First-principles data

[r2SCAN on HSE06 geometries] cubic diamond (carbon), palladium at a substitutional site (Pd_C), charge -1, spin 3/2, about Td symmetry, nucleus: Pd with 12 C at 1.87 to 2.58 Å, part of the defect and with the most spin (remark: transition-metal guests' couplings missed their lab check; the orbital term is left out, and may be large): anisotropic hyperfine parameter b for ¹⁰⁵Pd (A∥ = a + 2b) = 0.00 MHz